DFT-r2SCAN predicts that Ru2Si (space group Pnma, #62) (+1% isotropic strain within the (100) plane) has a mean density of states in a window of roughly ±0.4 eV centred on EF of 0.750 states/eV per atom, a strain-induced change in total energy of 3.985 meV atom⁻¹ and an average in-plane stress (tensile positive) of 4.806 GPa.
LAK predicts that Si8C7Ge (space group Pm, #6) (+2.4% [001] uniaxial strain) has a mean density of states in a window of roughly ±0.4 eV centred on EF of 0.062 states/eV per atom.
DFT-r2SCAN predicts that Ga6SbBi5 (space group Cm, #8) (-3% [010] uniaxial strain) (remark: doubtful) has a mean density of states in a window of roughly ±0.4 eV centred on EF of 0.060 states/eV per atom.
DFT-PBEsol gives Zr4Co7Ge6 (space group Im-3m) (+0.8% biaxial strain in the (001) plane) a mean density of states in a window of roughly ±0.4 eV centred on EF of 0.503 states/eV per atom, a strain-induced change in total energy of 1.832 meV atom⁻¹ and an average in-plane stress (tensile positive) of 2.626 GPa.
SCAN gives TiNbO4 (space group Pmma, #51) (remark: doubtful: the average over energy may be far from the value at the Fermi level itself, and can even change the other way) a mean density of states in a window of roughly ±0.4 eV centred on EF of 0.595 states/eV per atom.
DFT-r2SCAN gives ZrNbN2 (space group Imma, #74) (+1% [100] uniaxial strain) a mean density of states in a window of roughly ±0.4 eV centred on EF of 0.388 states/eV per atom, a strain-induced change in total energy of 1.173 meV atom⁻¹ and an axial stress under uniaxial loading (tensile positive) of 3.503 GPa.
DFT-PBE predicts that HfZrTaN3 (space group P-3m1) has a mean density of states in a window of roughly ±0.4 eV centred on EF of 0.327 states/eV per atom.
DFT (LDA) predicts that PbGe15 (space group P3m1, #156) has a mean density of states in a window of roughly ±0.4 eV centred on EF of 0.072 states/eV per atom.
WC gives W3MoSi8 (space group C2/m, #12) a mean density of states in a window of roughly ±0.4 eV centred on EF of 0.126 states/eV per atom.
DFT-PBE predicts that Hf2ZrMoN4 (space group P-6m2) (P-6m2 order with 14% unlike pairs) has a mean density of states in a window of roughly ±0.4 eV centred on EF of 0.422 states/eV per atom.
PBE+D3(BJ) gives NbMo3S8 (space group Pmm2) (+2.4% biaxial strain in the (010) plane) a mean density of states in a window of roughly ±0.4 eV centred on EF of 0.233 states/eV per atom, a strain-induced change in total energy of 15.43 meV atom⁻¹ and an average in-plane stress (tensile positive) of 5.909 GPa.
DFT-PBE gives Cu9InSnSb (space group P4mm, #99) (cell parameters taken from Ag9InSnSb) a mean density of states in a window of roughly ±0.4 eV centred on EF of 0.324 states/eV per atom.
rev-vdW-DF2 gives AlB5As6 (space group Amm2, #38) (remark: doubtful) a mean density of states in a window of roughly ±0.4 eV centred on EF of 0.060 states/eV per atom.
DFT-PBE predicts that Co3Ni5B4 (space group Amm2, #38) (pressurized to 8 GPa) has a mean density of states in a window of roughly ±0.4 eV centred on EF of 0.891 states/eV per atom, a spin polarisation in the vicinity of the Fermi level of -17.87 % and a largest local spin magnetic moment μ_spin of 0.583 Bohr magnetons.
DFT-PBEsol gives spinel MnTi2O4 (+2% [001] uniaxial strain) a mean density of states in a window of roughly ±0.4 eV centred on EF of 0.519 states/eV per atom, a spin polarisation in the vicinity of the Fermi level of -34.68 %, a largest local spin magnetic moment μ_spin of 4.083 Bohr magnetons, a strain-induced change in total energy of 1.328 meV atom⁻¹ and an axial stress under uniaxial loading (tensile positive) of 2.181 GPa.
PBE+D4 predicts that AlB5P6 (space group P-62m, #189) (pressurized to 2 GPa) (remark: doubtful) has a mean density of states in a window of roughly ±0.4 eV centred on EF of 0.082 states/eV per atom.
DFT-r2SCAN gives Ti2NbN3 (space group Cmmm, #65) a mean density of states in a window of roughly ±0.4 eV centred on EF of 0.398 states/eV per atom.
DFT-PBEsol predicts that TiTa4NbC6 (space group P3m1, #156) (+0.8% [0001] uniaxial strain) has a mean density of states in a window of roughly ±0.4 eV centred on EF of 0.316 states/eV per atom, a strain-induced change in total energy of 1.031 meV atom⁻¹ and an axial stress under uniaxial loading (tensile positive) of 3.737 GPa.
DFT (LDA) predicts that Mo3C2 (space group Pnma, #62) has a mean density of states in a window of roughly ±0.4 eV centred on EF of 0.457 states/eV per atom.
DFT-r2SCAN predicts that RhPtCo3Al10 (space group Pm, #6) has a mean density of states in a window of roughly ±0.4 eV centred on EF of 0.373 states/eV per atom.
DFT-PBEsol gives PdNi6Cu2Sn3 (space group P-3m1, #164) (pressurized to 1.5 GPa) a mean density of states in a window of roughly ±0.4 eV centred on EF of 0.556 states/eV per atom.
DFT (LDA) predicts that Co3Ni2Si10 (space group C2/m, #12) has a mean density of states in a window of roughly ±0.4 eV centred on EF of 0.207 states/eV per atom.
BLYP predicts that Zr6NbN7 (space group R-3m, #166) has a mean density of states in a window of roughly ±0.4 eV centred on EF of 0.344 states/eV per atom.
DFT-r2SCAN predicts that Ti3V2Si3 (space group P63/mcm, #193) (+3% isotropic strain within the (10-10) plane) has a mean density of states in a window of roughly ±0.4 eV centred on EF of 0.642 states/eV per atom, a strain-induced change in total energy of 23.73 meV atom⁻¹ and an average in-plane stress (tensile positive) of 8.911 GPa.